{"compound": "gaseous SnCl2(NEtMe)", "system": "name: dichloro(ethylmethylamido)tin", "method": "ωB97M-V//ωB97X-D3(BJ)", "proportion of N 2p character in the extra electron's orbital in the optimised anion structure [%]": 72, "proportion of H 1s character in the extra electron's orbital in the optimised anion structure [%]": 12, "proportion of C 2p character in the extra electron's orbital in the optimised anion structure [%]": 6, "proportion of Cl 3p character in the extra electron's orbital in the optimised anion structure [%]": 5, "r.m.s. radius of the attached electron's orbital in the geometry-optimised anion [Å]": 1.6}
{"compound": "gaseous NsBu2", "system": "name: di-sec-butylaminyl radical", "method": "ωB97M-V//ωB97X-D3(BJ)", "proportion of N 2p character in the extra electron's orbital in the optimised anion structure [%]": 76, "proportion of C 2p character in the extra electron's orbital in the optimised anion structure [%]": 9, "proportion of H 1s character in the extra electron's orbital in the optimised anion structure [%]": 8, "r.m.s. radius of the attached electron's orbital in the geometry-optimised anion [Å]": 1.6}
{"compound": "gaseous Sn(NEtMe)3", "system": "name: tris(ethylmethylamido)tin", "method": "ωB97M-V//ωB97X-D3(BJ)", "proportion of N 2p character in the extra electron's orbital in the optimised anion structure [%]": 44, "proportion of Sn 5p character in the extra electron's orbital in the optimised anion structure [%]": 25, "proportion of Sn 5s character in the extra electron's orbital in the optimised anion structure [%]": 16, "proportion of H 1s character in the extra electron's orbital in the optimised anion structure [%]": 8, "r.m.s. radius of the attached electron's orbital in the geometry-optimised anion [Å]": 2.2}
{"compound": "gaseous Cu(acac)(N2)", "system": "name: (acetylacetonato)(dinitrogen)copper", "method": "ωB97M-V//ωB97X-D3(BJ)", "remark": "the ion is at best metastable", "proportion of N 2p character in the extra electron's orbital in the optimised anion structure [%]": 83, "proportion of Cu 4s character in the extra electron's orbital in the optimised anion structure [%]": 5, "weight of the relaxed anion's excess-electron orbital outside the span of the occupied free-atom shells [%]": 10, "r.m.s. radius of the attached electron's orbital in the geometry-optimised anion [Å]": 1.7}
{"compound": "gaseous GeCl(NMe2)2", "system": "name: chlorobis(dimethylamido)germanium", "method": "ωB97M-V//ωB97X-D3(BJ)", "proportion of N 2p character in the extra electron's orbital in the optimised anion structure [%]": 43, "proportion of Ge 4p character in the extra electron's orbital in the optimised anion structure [%]": 22, "proportion of Ge 4s character in the extra electron's orbital in the optimised anion structure [%]": 14, "proportion of H 1s character in the extra electron's orbital in the optimised anion structure [%]": 9, "proportion of Cl 3p character in the extra electron's orbital in the optimised anion structure [%]": 5, "r.m.s. radius of the attached electron's orbital in the geometry-optimised anion [Å]": 2.1}
{"compound": "gaseous NHiPr", "system": "name: isopropylaminyl radical", "method": "ωB97M-V//ωB97X-D3(BJ)", "proportion of N 2p character in the extra electron's orbital in the optimised anion structure [%]": 84, "proportion of H 1s character in the extra electron's orbital in the optimised anion structure [%]": 8, "r.m.s. radius of the attached electron's orbital in the geometry-optimised anion [Å]": 1.6}
{"compound": "gaseous NH", "system": "name: imidogen", "method": "ωB97M-V//ωB97X-D3(BJ)", "proportion of N 2p character in the extra electron's orbital in the optimised anion structure [%]": 94, "weight of the relaxed anion's excess-electron orbital outside the span of the occupied free-atom shells [%]": 6, "r.m.s. radius of the attached electron's orbital in the geometry-optimised anion [Å]": 1.4}
{"compound": "gaseous Sn(NMe2)4", "system": "name: tetrakis(dimethylamido)tin (TDMASn)", "method": "ωB97M-V//ωB97X-D3(BJ)", "proportion of N 2p character in the extra electron's orbital in the optimised anion structure [%]": 34, "proportion of Sn 5p character in the extra electron's orbital in the optimised anion structure [%]": 28, "proportion of Sn 5s character in the extra electron's orbital in the optimised anion structure [%]": 20, "proportion of H 1s character in the extra electron's orbital in the optimised anion structure [%]": 5, "proportion of C 2p character in the extra electron's orbital in the optimised anion structure [%]": 4, "weight of the relaxed anion's excess-electron orbital outside the span of the occupied free-atom shells [%]": 5}
{"compound": "gaseous NtBu", "system": "name: tert-butylnitrene", "method": "ωB97M-V//ωB97X-D3(BJ)", "proportion of N 2p character in the extra electron's orbital in the optimised anion structure [%]": 83, "proportion of C 2p character in the extra electron's orbital in the optimised anion structure [%]": 7, "r.m.s. radius of the attached electron's orbital in the geometry-optimised anion [Å]": 1.6}
{"compound": "gaseous W(N2)", "system": "name: (dinitrogen)tungsten", "method": "ωB97M-V//ωB97X-D3(BJ)", "remark": "a ground state's spin is unsure; spin-contaminated", "proportion of N 2p character in the extra electron's orbital in the optimised anion structure [%]": 66, "proportion of W 5d character in the extra electron's orbital in the optimised anion structure [%]": 31, "r.m.s. radius of the attached electron's orbital in the geometry-optimised anion [Å]": 1.7}
{"compound": "gaseous N(OH)", "system": "name: hydroxonitrogen", "method": "ωB97M-V//ωB97X-D3(BJ)", "remark": "more diffuse functions might bind the anion more; the ion is at best metastable", "proportion of N 2p character in the extra electron's orbital in the optimised anion structure [%]": 90, "weight of the relaxed anion's excess-electron orbital outside the span of the occupied free-atom shells [%]": 4, "r.m.s. radius of the attached electron's orbital in the geometry-optimised anion [Å]": 1.3}